{"formula": "monoclinic Mg₄Cd₄Zn₇GeSe₁₆", "sg": "C2, no. 5", "xc": "DFT-r2SCAN", "net magnetization [μ_B/atom]": 0.00}
{"formula": "trigonal Al₃SbTe₆", "sg": "P3̄1c, no. 163", "xc": "r2SCAN+rVV10", "net magnetization [μ_B/atom]": 0.00}